At the DFT-PBEsol level, CrCo2 [Cm] shows a shortest Cr–neighbor distance in the first coordination shell of 2.410 Å and a maximum distance from Cr to its first-shell neighbors of 2.515 Å.
According to DFT-r2SCAN, α-MnMoO4-type CrVO4 [C2/m] has a shortest Cr–neighbor distance in the first coordination shell of 1.905 Å and a maximum distance from Cr to its first-shell neighbors of 2.059 Å.
According to DFT-PBEsol, monoclinic HfCr<sub>2</sub>TiN<sub>2</sub> [Pm, monoclinic] has a shortest Cr–neighbor distance in the first coordination shell of 1.942 Å and a maximum distance from Cr to its first-shell neighbors of 1.972 Å.